DFT results

1. Cs2ZnGeCl6 (No. 225): r²SCAN+rVV10 shifted to the HSE06 gap direct absorption edge (α = 10 μm⁻¹) 3.60 eV, optical absorption coefficient for vertical transitions at a wavelength of 589 nm 0.00 per μm, photovoltaic efficiency limit of a 0.5 μm film from direct optical transitions 0.7 %
2. Zn4SeS3 (No. 215): r²SCAN shifted to the HSE06 gap direct absorption edge (α = 10 μm⁻¹) 4.33 eV, optical absorption coefficient for vertical transitions at a wavelength of 589 nm 0.00 per μm, photovoltaic efficiency limit of a 0.5 μm film from direct optical transitions 3.8 %
3. Rb2CaMnCl6 (No. 225): r²SCAN+U+rVV10 shifted to the HSE06 gap direct absorption edge (α = 10 μm⁻¹) 6.80 eV, optical absorption coefficient for vertical transitions at a wavelength of 589 nm 0.00 per μm, photovoltaic efficiency limit of a 0.5 μm film from direct optical transitions 0.0 %
4. cubic CaTiO3 (Pm-3m): r²SCAN shifted to the HSE06 gap direct absorption edge (α = 10 μm⁻¹) 4.23 eV, optical absorption coefficient for vertical transitions at a wavelength of 589 nm 0.00 per μm, photovoltaic efficiency limit of a 0.5 μm film from direct optical transitions 0.1 %
5. Sr2CaTeO6 (Fm-3m): r²SCAN shifted to the HSE06 gap direct absorption edge (α = 10 μm⁻¹) 6.73 eV, optical absorption coefficient for vertical transitions at a wavelength of 589 nm 0.00 per μm, photovoltaic efficiency limit of a 0.5 μm film from direct optical transitions 0.0 %
6. sodalite-type Na4Ga3Ge3O12(BH4): r²SCAN shifted to the HSE06 gap direct absorption edge (α = 10 μm⁻¹) 6.12 eV, optical absorption coefficient for vertical transitions at a wavelength of 589 nm 0.00 per μm, photovoltaic efficiency limit of a 0.5 μm film from direct optical transitions 0.0 %
7. Ba2GaTaO6 (Fm-3m): r²SCAN shifted to the HSE06 gap direct absorption edge (α = 10 μm⁻¹) 5.95 eV, optical absorption coefficient for vertical transitions at a wavelength of 589 nm 0.00 per μm, photovoltaic efficiency limit of a 0.5 μm film from direct optical transitions 0.0 %
8. NaIn3F6 (No. 225): r²SCAN shifted to the HSE06 gap direct absorption edge (α = 10 μm⁻¹) 4.31 eV, optical absorption coefficient for vertical transitions at a wavelength of 589 nm 0.00 per μm, photovoltaic efficiency limit of a 0.5 μm film from direct optical transitions 0.0 %
9. K3AsS3 (potassium thioarsenite) (No. 198): r²SCAN+rVV10 shifted to the HSE06 gap direct absorption edge (α = 10 μm⁻¹) 3.63 eV, optical absorption coefficient for vertical transitions at a wavelength of 589 nm 0.00 per μm, photovoltaic efficiency limit of a 0.5 μm film from direct optical transitions 0.9 %
10. Fr2NaTlF6 (No. 225): r²SCAN shifted to the HSE06 gap with spin–orbit coupling direct absorption edge (α = 10 μm⁻¹) 6.04 eV, optical absorption coefficient for vertical transitions at a wavelength of 589 nm 0.00 per μm, photovoltaic efficiency limit of a 0.5 μm film from direct optical transitions 0.0 %
11. Tl2B12H12 (thallium dodecahydro-closo-dodecaborate) (No. 202): r²SCAN shifted to the HSE06 gap direct absorption edge (α = 10 μm⁻¹) 5.94 eV, optical absorption coefficient for vertical transitions at a wavelength of 589 nm 0.00 per μm, photovoltaic efficiency limit of a 0.5 μm film from direct optical transitions 0.0 %
12. Ag(BF4)Cl (P4/nmm): r²SCAN shifted to the HSE06 gap direct absorption edge (α = 10 μm⁻¹) 1.53 eV, photovoltaic efficiency limit of a 0.5 μm film from direct optical transitions 28.9 %